According to RPBE//rev-vdW-DF2, the reaction Si2H6* → 2 SiH3* on Si-terminated IrSi(011) (axes b < a < c) precovered with 2.5 CH2CHCH2 per nm² (cell cross-section 1.57 nm^2) (remark: it may split as it lands; the path may rise further; only an estimate, as no saddle converged; the reactant is unbound in this method, so this means little) has an activation barrier from the adsorbed reactant of 1.09 eV.
According to binary-encounter-Bethe (BEB) theory on G0W0 levels//ωB97X-D3(BJ), gaseous IrMeF3 (name: trifluoro(methyl)iridium) (remark: not checked against measurements; a ground state's spin is unsure) has a total electron-impact ionization cross section at 12 eV of 0.0574 Å², a total electron-impact ionization cross section at 15 eV of 0.641 Å², a total electron-impact ionization cross section at 20 eV of 2.82 Å², a total electron-impact ionization cross section at 30 eV of 6.55 Å², a total electron-impact ionization cross section at 50 eV of 10.2 Å² and a total electron-impact ionization cross section at 70 eV of 11.4 Å².
At the ωB97X-D3(BJ) level, the gas-phase formation of ScH3 and AlH2Cl from ScH2Cl and AlH3 via ligand exchange shows a Sc-Cl distance (reacting bond in the first reactant) of 2.29 Å, a Sc-Cl Mayer bond order (reacting bond in the first reactant) of 1.01, a Hirshfeld charge on the Sc in the first reactant of 0.72 e, a Al-H distance (reacting bond in the second reactant) of 1.59 Å, a Al-H Mayer bond order (reacting bond in the second reactant) of 0.95 and a Hirshfeld charge on the Al in the second reactant of 0.49 e.
According to HSE06 hybrid DFT, O vacancy in the vicinity of the a-SiO2/a-La2O3 interface (distance to interface 1 = 0.3 Å, in a-SiO2, nearest neighbors 2 × La, 1 × Si) (remark: one site in one model; not converged with the cell's size; this method missed its lab check; includes rebonding) has a mass-weighted displacement ΔQ between the charge states (+2/0) of 21.5 amu^½ Å.
At the binary-encounter-Bethe (BEB) theory on G0W0 levels//ωB97X-D3(BJ) level, gaseous InOBr (name: bromooxoindium) (remark: not checked against measurements) shows an electron energy at the peak of the ionization cross section of 75 eV.
According to r2SCAN+rVV10 in VASP, CO2 on an otherwise clean Cu(100) surface (molecular adsorption, coverage 0.99 nm⁻²) (remark: this method missed its lab check) has an adsorption energy (negative if bound) of -0.23 eV.
According to r2SCAN + harmonic transition-state theory, an O vacancy near the interface of SiO2 on Si0.5Ge0.5(001) strained to Si (5.7 Å into the amorphous SiO2 from interface 1, total charge +1, reaction: Si-H-Si → Si-Si + H on a nearby anion) (remark: one path at one site in one model; the products have a lower arrangement; only H's modes are counted; no tunnelling; not checked against measurements) has a kinetic isotope effect on the reverse rate, hydrogen over deuterium (at 125 °C) of 3.7 and a kinetic isotope effect on the reverse rate, hydrogen over deuterium (at 400 °C) of 2.2.
At the r2SCAN on HSE06 geometries level, Se on Si's site next to interstitial F in diamond cubic Si in Fd-3m (charge 0, spin 1/2, about Cs symmetry, nucleus: Si with 3 Si at 2.34 to 2.35 Å and 1 Se at 2.42 Å, with the most spin, mean of 2 alike) (remark: probably depends on the cell's size; sensitive to the k-mesh) shows a net spin on the atom (in its Voronoi cell) of 0.065 electrons.
According to rev-vdW-DF2, the band of the symmetric N-C stretch of CH3 bonded to N (4 modes per cell) at the reacting site after the step Hf(NMe2)4 → Hf(NMe2)3* + NMe2* on clean Ir(111) surface (supercell cross-section 1.0 nm²) (remark: the product may have lower forms) has a mean length of the stretching bonds of 1.468 Å.
According to HSE06 ΔSCF on r2SCAN geometries, the zirconium-magnesium pair (Zr_{Sc}–Mg_{Sc}) in cubic O3Sc2 (charge 0, on the Sc site with 6 O at 2.12 Å and the Sc site with 6 O at 2.08 to 2.16 Å, atom: Mg with 6 O at 2.09 to 2.17 Å, part of the defect) (remark: such values missed their lab check, which had only other elements; the frozen core may make Mg's shifts 10 to 20% too large) has a core-level Mg 2p binding-energy shift (relative to Mg on Sc's site at charge -1) of 0.34 eV.
At the RPBE//rev-vdW-DF2 level, the reaction AlH3I* + ZrI3* → ZrHI3* + AlH2I* on Al-terminated D023-ZrAl3(110) shows an activation barrier from the separately adsorbed reactants of 0.36 eV.
According to rev-vdW-DF2, the reaction Al(CH3CH(CH2)CH3)I2* → AlI2* + CH3CH(CH2)CH3* on Al/Cu-terminated θ-CuAl2(101) (remark: this method puts whole depositions too far uphill) has a reaction energy (each species adsorbed separately) of 0.34 eV.
At the HSE06 on r2SCAN geometries level, the P63mc phase of ZnO incorporating 1.2×10²¹ Mn atoms per cm³ in place of 2.78% of its Zn atoms (neutral dopants on a regular lattice, r2SCAN cell of the dopant-free crystal, SOC off) (remark: not checked against measurements; the valence band edge is ill-defined) shows a theoretical mean energy of the majority-spin impurity band in the gap (above the valence band edge) of 0.56 eV, a theoretical bottom of the majority-spin impurity band in the gap (above the valence band edge) of 0.45 eV, a theoretical top of the majority-spin impurity band in the gap (above the valence band edge) of 0.67 eV, a filling of the majority-spin impurity band in the gap of 100 %, a share on Mn of the majority-spin impurity band in the gap of 56 % and a share on Mn's neighbors of the majority-spin impurity band in the gap of 29 %.
At the optB86b-vdW on r2SCAN geometries level, substitutional platinum on the silicon site in Mo3Si in #223 (Δμi ≤ 0 and vacancy E_f ≥ 0 as the only bounds on the rich limits, no limits from other compounds) (remark: not checked against measurements) shows a solution energy (Mo-rich, Pt from bulk Pt) of -0.46 eV and a solution energy (Si-rich, Pt from bulk Pt) of 0.77 eV.
According to transition-state theory on r2SCAN+rVV10, the etch step (*Ge)3GeBr + HCl(g) → (*Ge)2GeBrCl + *GeH (HCl breaking the Ge-Ge back bond) on mono-Br-terminated Ge(111), one Br per top-layer Ge (1.25 nm^2 surface supercell) (remark: this method missed its lab check on barriers) has a log10 of the rate of crossing the barrier in s⁻¹ (from the gas at 1 Torr, per free site, 25 °C) of -49.8, a log10 of the rate of crossing the barrier in s⁻¹ (from the gas at 1 Torr, per free site, 250 °C) of -27.3, a log10 of the rate of crossing the barrier in s⁻¹ (from the gas at 1 Torr, per free site, 600 °C) of -15.3, a log10 of the rate constant of crossing the barrier in s⁻¹ (from the adsorbed state, 25 °C) of -44.0 and a log10 of the rate constant of crossing the barrier in s⁻¹ (from the adsorbed state, 250 °C) of -20.5.
According to r2SCAN meta-GGA, an O atom (bonded to 2 In, 1 Ga and 1 Zn; 2.68 Å from the defect) at an O vacancy (charge 0; the missing O was bonded to 2 In and 1 Ga; nearest metals Zn at 1.5 Å, Ga at 1.8 Å, In at 2.2 Å, In at 2.4 Å and In at 3.7 Å) in amorphous indium gallium zinc oxide with an atomic ratio of In:Ga:Zn = 1:2:1 (remark: such values missed their lab check; a learned potential made the glass; the sign means little, as η is near 1) has a quadrupole coupling C_Q of ¹⁷O of -4.02 MHz and a field-gradient asymmetry η of 0.92.
At the r2SCAN on r2SCAN+rVV10 geometries level, a surface Al atom (bonded to 2 F and 2 O, and to F of the adsorbate; 1.0 Å below the adsorbate-free surface's top heavy atom) beside reacted F2 (split into 2 × F (on Al)) on amorphous Al2O3 with a surface fluorine density of 7.2 nm⁻² (coverage = 0.90/nm2) (remark: one small patch, and a learned potential made the glass; the surface is metastable, as it has a lower form; other products may be lower) shows a Bader charge of Al (ground state) of 2.52 e and a Bader charge of Al (with the core hole, counting its charge) of 2.99 e.
According to one-shot HSE06 on r2SCAN+rVV10 orbitals and geometries, a free-standing wurtzite (P6_3mc) AlN(0001) slab with 7 cation layers (2×2 supercell, 3 × (OH⁻ on the +P face, H⁺ on the −P face), 1 Sc_Al per 33 Å² cell in the outermost −P cation layer) (remark: not checked against measurements; sensitive to the arrangement of H; the k-mesh can miss a band edge) has an ionisation energy (polarization's positive face) of 6.02 eV, an ionisation energy (polarization's negative face) of 4.25 eV, an electron affinity (polarization's positive face) of 2.57 eV, an electron affinity (polarization's negative face) of 0.80 eV and a theoretical band gap (counting any surface states) of 3.5 eV.
According to r2SCAN+rVV10, the reaction Co(C5H5)(CO)* → Co(C5H5)* + CO* (further dissociation; following CoCp(CO)2 → Co(C5H5)(CO)* + CO*; the grafted Co is bonded to four Co of the surface) on bare Co(0001) (0.84 nm² cell) has a zero-point correction to the activation barrier of -0.02 eV and a zero-point correction to the reaction energy of -0.03 eV.
According to r2SCAN meta-GGA, Ru at the metal/ceramic-type coincidence boundary joining Ir(111) to the Si-terminated (111) face of 3C-SiC (area per solute 0.77 nm², supercell with 4:3 surface cells, rotation angle 30°, in-plane strains in SiC of 1.9% and 1.9%) (remark: this method missed its lab check; an idealized interface, with no sites tried inside the SiC; the conductor would break within itself first; includes a transfer of charge that parted faces wouldn't have) has a Rice-Wang change in the work of separation per solute atom (negative if embrittling) (solute on the SiC fracture surface) of 0.39 eV and a change in the work of separation per area (solute on the SiC fracture surface) of 0.08 J/m².
According to LAK on r2SCAN geometries, an O atom (bonded to 1 In, 1 Ga and 2 Zn; 3.95 Å from the defect) at an O vacancy with one H 3.2 Å away (charge -1; as H on metal; the missing O was bonded to 2 In, 1 Ga and 1 Zn; the metals nearest to the vacant site are Ga at 1.5 Å, In at 1.9 Å, In at 2.1 Å, Ga at 3.7 Å and In at 3.8 Å) in amorphous indium gallium zinc oxide with an atomic ratio of In:Ga:Zn = 4:1:1 (remark: such values missed their lab check; a learned potential made the glass; it may ionize in a larger cell; metals trap two of the electrons, and in HSE06 such forms are almost never as stable as charge +1; includes a lasting rearrangement of the glass) has a quadrupole coupling C_Q of ¹⁷O of -3.02 MHz.
According to DFT (PBEsol), centrosymmetric tetragonal P42/nmc HfO2 with S on 6.25% of the anion positions (Hf32O60S4 periodic cell, no epitaxial constraint, relaxed lattice) (remark: the same calculation in r2SCAN+rVV10 missed its lab check; the tetragonal cell is distorted, and is tetragonal only on average; linear only in small fields) has a mean static permittivity (at fixed strain) of 38.3, a lowest principal static permittivity (at fixed strain) of 21.4, a middle principal static permittivity (at fixed strain) of 35.7 and a highest principal static permittivity (at fixed strain) of 57.8.
According to ωB97X-D3(BJ), gaseous Cr(CO)5(NH3)⁻ (doublet, in loosely held pieces, anion of: amminepentacarbonylchromium) has a Hirshfeld charge on the Cr atom of 0.14 e and a Hirshfeld spin population on the Cr atom of 0.29.
According to r2SCAN-D4/SMD//B3LYP-D4 with no outer waters and a literature proton hydration energy, the aqueous equilibrium [Pd(C2H4NO2)(H2O)2]⁺ ⇌ [Pd(C2H4NO2)(OH)(H2O)] + H⁺ (ligand, in any protonation state: glycinate) (remark: the same calculation in ωB97M-V/SMD missed its lab check; the method's mean absolute error on like measurements is 4.0 log units; a structure keeps a stray imaginary mode) has a pKa at 25 °C of 4.2.
According to DD-r2SCAN, substitutional gold on the magnesium site in rock-salt MgO (total magnetization (μB): 2 for q = +1, 1 for q = 0) (remark: the spin is unsure; such values missed their lab check) has an emission width at 0 K (hole capture at charge 0) of 0.68 eV.
According to r2SCAN+rVV10, free-standing SnO monolayer with an Cl adatom has a most stable charge with Fermi level in mid gap of -1 e.
According to RPBE on r2SCAN geometries, Mg migration by the vacancy mechanism in PtAl2 in Fm-3m (on Al's site, paired with a vacancy of Al) (remark: not checked against measurements) has a solute-vacancy binding energy (positive if they attract) of 0.08 eV.
At the PBEsol ΔSCF on r2SCAN+rVV10 geometries level, a Cl atom (bonded to Si, and to Si of the surface) of intact adsorbed SiCl4 on adsorbate-free β-Si3N4(10-10) (coverage = 0.76/nm2) (remark: its lab check passed, but had no case like this; at best metastable, as a reacted form is lower) shows a core-level Cl 2p3/2 binding energy (from the vacuum level of the adsorbate-free surface, calibrated to one measured line) of 207.20 eV.
At the r2SCAN meta-GGA level, an In atom (bonded to 5 O at 2.02 to 2.20 Å) in amorphous oxide of In and Zn in the atomic ratio 1:1 (pristine structure from quench run 6) (remark: such values missed their lab check, which had only other elements; a learned potential made the glass) shows a quadrupole coupling C_Q of ¹¹⁵In of 314 MHz and a field-gradient asymmetry η of 0.48.
According to HSE06 on r2SCAN+rVV10 geometries, Zn-Ge co-doped h-BN-like AlN (8.33% Zn, 8.33% Ge of cation sites), constrained to be planar (zero stress, one Al40Zn4Ge4N48 special quasirandom structure (SQS)) (remark: this method missed its lab check) has a theoretical band gap (counting any defect levels) of 3.7 eV.
At the harmonic transition-state theory on optB88-vdW//rev-vdW-DF2 level, the reaction MoH2(EtCp)2* → MoH(EtCp)2* + H* on Mo(110) precovered with 9.1 H per nm² (cell cross-section 1.75 nm^2) (remark: the same calculation in rev-vdW-DF2 missed its lab check on clean surfaces' barriers; may be too fast, as any rise to the separated fragments isn't counted) shows a log10 of the reaction probability per collision from the gas (300 °C, if the layer doesn't block it) of 0.0.
According to r2SCAN-D4/SMD//B3LYP-D4, the Si(NH2)2(OH)-N(SiH3)2 + NH4⁺/HF2⁻ reaction in water (Si–N cleavage, silicon nitride cluster model) (3 more waters included explicitly, 1 mol dm⁻³ etchant with its components already associated, proceeds associatively, not by the lowest path found) (remark: this method missed its lab check; ωB97M-V's Si-N barriers are far below those from measured etch rates) has a Gibbs energy barrier at 25 °C (largest rise from the reactants or any minimum reached first) of 85.9 kJ/mol.